Compound  Symmetry  Theory  Remark  Result
Zn3S2Te  I-4m2  Stillinger-Weber (force field)  -  volume per atom 22.8 Å3/atom
Ca$_3$IrAl$_3$Si$_2$ (calcium iridium aluminum silicide)  P$\bar{6}$2m  PBEsol  doubtful  electronic DOS in a window of about ±0.2 eV centered on the Fermi energy 0.686 states/eV per atom